With rev-vdW-DF2, we obtain for a sheet of Janus PtSSe [P3m1] (2 layers) a calculated bandgap of 0.35 eV. Calculations on a Si-for-Ga substitution (site 1 of 3) in InGa3N4 [P3m1] (1 in 12) with PBEsol yield a unit-cell edge length a of 3.245 Å, a unit-cell edge length c of 10.76 Å, a doped-site bond distance d_avg, averaged over the 4 nearest neighbours of 1.807 Å and a lattice volume change on a per-atom basis of -0.732 %. With HSE06@PBE, we obtain for a freestanding sheet of antimony trisulfide [R-3m] (2 layers) an E_vac − E_CBM of 4.92 eV. With PBEsol, we obtain for ScCu2N2I [P-6m2] a softest optical mode frequency at q = 0 (negative if unstable) of 38.49 cm-1.